According to rev-vdW-DF2, the dissociation of adsorbed HI into adsorbed H and I on Ir(111) with 7.8 preadsorbed CO per nm² (slab cell with a surface area of 1.03 nm²) (remark: the layer rearranges into a higher form than its reference, and a lower one may exist; the saddle is mainly another motion than the bond's breaking) has a I-H distance in the transition state (breaking bond) of 1.69 Å, a magnitude of the transition state's imaginary frequency (rigid slab) of 392 cm-1, a net Bader charge on the adsorbate in the transition state of 0.35 e and a zero-point correction to the forward barrier of -0.02 eV.